Simulation summary

At the r²SCAN+rVV10 level, a (33-1) slab of CdZn2Te3 (Cc) shows an E_surf of 0.4 J/m².